| formula | symmetry | system | method | result |
|---|---|---|---|---|
| Y3Si6N11 | P4bm | (100) surface plane, top layer N, then Si | r2SCAN | position of filled surface states above the valence band edge 0.21 eV; E_CBM − ESS (lowest unoccupied surface state) 0.87 eV; direction-averaged surface stress (tensile positive) -0.3 N/m |
| celestite (SrSO4) | - | (100) surface plane, top layer O, then Sr | r2SCAN | position of filled surface states above the valence band edge 0.41 eV; direction-averaged surface stress (tensile positive) 0.6 N/m |
| GaLa3O6 | Cmc21 | (010) surface plane, top layer 2 O, then O | r2SCAN | position of filled surface states above the valence band edge 0.48 eV; E_CBM − ESS (lowest unoccupied surface state) 0.35 eV; direction-averaged surface stress (tensile positive) 1.8 N/m |
| NiP2O6 | C2/c | (110) surface, ending in half a plane of Ni over Ni and O | r2SCAN+U | position of filled surface states above the valence band edge 0.15 eV; E_CBM − ESS (lowest unoccupied surface state) 1.66 eV; direction-averaged surface stress (tensile positive) -0.4 N/m |
| Ca2V2O7 | P-1 | (100) surface, ending in O over O and O | r2SCAN | position of filled surface states above the valence band edge 0.30 eV; direction-averaged surface stress (tensile positive) 1.2 N/m |
| SrBa2O3 | Fddd | (103) surface plane, top layer SrBa2O3, then SrBa2O3 | r2SCAN | position of filled surface states above the valence band edge 0.19 eV; direction-averaged surface stress (tensile positive) 1.5 N/m |
| chalcopyrite CuBS2 | - | (102) surface plane, top layer S, then Cu2B2S2 | r2SCAN | position of filled surface states above the valence band edge 0.26 eV; E_CBM − ESS (lowest unoccupied surface state) 0.70 eV; direction-averaged surface stress (tensile positive) 0.3 N/m |
| Li2GeO3 | Cmc21 | (010) surface, ending in O over 2 Li | r2SCAN | position of filled surface states above the valence band edge 0.27 eV; direction-averaged surface stress (tensile positive) -0.6 N/m |
| BeP2 | P41212 | (111) surface plane, top layer half a plane of Be, then BeP | r2SCAN | position of filled surface states above the valence band edge 0.32 eV; E_CBM − ESS (lowest unoccupied surface state) 0.97 eV; direction-averaged surface stress (tensile positive) 0.7 N/m |
| y-Y2Si2O7 | - | (001) surface plane, top layer 2 O, then Si | r2SCAN | position of filled surface states above the valence band edge 0.91 eV; E_CBM − ESS (lowest unoccupied surface state) 0.21 eV; direction-averaged surface stress (tensile positive) 1.2 N/m |
| In2Sr2O5 | C2/m | (010) surface plane, top layer In2Sr2O5, then In2Sr2O5 | r2SCAN | position of filled surface states above the valence band edge 0.20 eV; direction-averaged surface stress (tensile positive) 1.9 N/m |
| SnMg2O4 | P4122 | (100) surface plane, top layer Mg (out of Mg2O2), then 2 O | r2SCAN | position of filled surface states above the valence band edge 0.56 eV; direction-averaged surface stress (tensile positive) -0.5 N/m |
| Mn2Rb3Cl7 | I4/mmm | (101) surface plane, top layer half a plane of Cl, then MnCl, Cl and Rb | r2SCAN+U+rVV10 | position of filled surface states above the valence band edge 0.14 eV; E_CBM − ESS (lowest unoccupied surface state) 0.23 eV; direction-averaged surface stress (tensile positive) 0.1 N/m |
| MoTa2O6 | C2/m | (100) surface plane, top layer Mo, then O | r2SCAN | position of filled surface states above the valence band edge 0.13 eV; direction-averaged surface stress (tensile positive) -3.6 N/m |
| Ba3YScS6 | R-3c | (01-12) surface, ending in half a plane of BaY over S | r2SCAN+rVV10 | position of filled surface states above the valence band edge 0.11 eV; E_CBM − ESS (lowest unoccupied surface state) 0.39 eV; direction-averaged surface stress (tensile positive) 0.0 N/m |
| β-Mo2HfO8 | C2/c | (11-1) surface plane, top layer 2 O, then O | r2SCAN | position of filled surface states above the valence band edge 0.29 eV; direction-averaged surface stress (tensile positive) 1.3 N/m |